r2SCAN+rVV10 gives RbSrCdCl5 (C2/c) a mean atomic volume of 33 Å3/atom. DFT (r2SCAN) predicts that tetragonal Ca-La-Pd-Ga compound CaLaPd5Ga2 (P4/mmm, no. 123) has a DOS at the Fermi level of 0.31 per eV per atom. DFT (r2SCAN) predicts that orthorhombic Mg-Hf-Zr compound MgHf6Zr (Amm2, no. 38) has a ρλ along the worst axis of 32.6 ×10⁻¹⁶ Ω m². DFT (r2SCAN) predicts that tetragonal Zr-Pt-Ag compound ZrPt2Ag (I4/mmm, no. 139) has an avg. Bader vol. (Zr) of 12.2 Å³, an avg. Bader vol. (Pt) of 19.7 Å³ and an avg. Bader vol. (Ag) of 15.6 Å³.